Calculations on Ba4CeMn3O12 in R-3m with HSE06 hybrid DFT yield an electronic permittivity of 5.00, a refractive index of 2.24, a birefringence of 0.201, a reflectance below the gap of 0.146 and an electronic polarisability of 38.3 Å³ per formula unit.

With r2SCAN+U, we obtain for Zn2Mo3O8 in P6_3mc an electronic permittivity of 6.17, an ionic permittivity of 7.22, a refractive index of 2.48, a birefringence of 0.552, a reflectance below the gap of 0.181 and an electronic polarisability of 21.6 Å³ per formula unit.

Calculations on Cu2ZnSiSeS3 in Cm with r2SCAN meta-GGA yield an electronic permittivity of 7.10, an ionic permittivity of 2.36, a refractive index of 2.67, a birefringence of 0.100, a reflectance below the gap of 0.206 and an electronic polarisability of 23.9 Å³ per formula unit.

With r2SCAN and r2SCAN+rVV10, we obtain for Ca4MgTe5 in R-3m an electronic permittivity of 6.22, an ionic permittivity of 6.70, a refractive index of 2.49, a birefringence of 0.002, a reflectance below the gap of 0.183 and an electronic polarisability of 46.6 Å³ per formula unit.